DFT results

Sr4PbO5 (I4) was studied in DFT (PBEsol), where its electron band mass equals 0.73 m₀. Within r2SCAN meta-GGA, Lu3AlO6 (Cmc21) (+1.2% biaxial strain in the (100) plane) is found to have an electron band mass of 0.38 m₀. C$_{6}$H$_{7}$NO$_{3}$ (P2$_{1}$/m) was studied in DFT-LDA, where its electron band mass equals 2.92 m₀. MgZn$_{3}$S$_{2}$TeSe (Pm) was studied in r2SCAN meta-GGA, where its electron band mass equals 0.19 m₀. ZnGa$_{2}$O$_{4}$ (Cmcm) was studied in DFT (PBEsol), where its electron band mass equals 0.20 m₀. Rb2MgCdF6 (Fm-3m) (+2% biaxial strain in the (001) plane) was studied in DFT (PBEsol), where its electron band mass equals 0.51 m₀. Within r2SCAN meta-GGA, Ca$_{2}$Ti$_{2}$SnO$_{8}$ (C2/m) (-1.5% axial strain in the [001] direction) (remark: doubtful) is found to have an electron band mass of 2.31 m₀. Al$_{2}$CuAgO$_{4}$ (P-6m2) was studied in r2SCAN meta-GGA, where its electron band mass equals 0.78 m₀. Within SOGGA11, Al8P5As3 (Pm) (remark: doubtful) is found to have an electron band mass of 0.28 m₀. Cs$_{3}$AgH$_{4}$ (Imm2) was studied in r2SCAN meta-GGA (remark: doubtful), where its electron band mass equals 0.75 m₀. Within EV93, SnPt$_{2}$S$_{3}$Se$_{3}$ (P3m1) (biaxially strained by -2.4% in the (0001) plane) (remark: doubtful) is found to have an electron band mass of 0.50 m₀. Within TASK, Mg$_{2}$GeS$_{4}$ (Fd-3m) is found to have an electron band mass of 0.22 m₀.